Computed values

Ir (space group Fm-3m), free-standing 0.77 nm thick (100) film, 4 atomic layers, with 6.7 Cl atoms/nm² adsorbed in an ordered layer on the top face, 300 K, current along [011] | PBEsol on rescaled r²SCAN geometries (remark: not checked against measurements) | ballistic Landauer conductance per width: 14.2 G₀/nm | ballistic conductance per unit cross-sectional area: 1.44 ×10¹⁵ S/m² | specific ballistic conductance (G/A) divided by its bulk value: 0.704 | conductivity relative to bulk at the same constant relaxation time: 0.405 | fraction of the adsorbate-free film's ballistic conductance along the same lattice direction: 0.641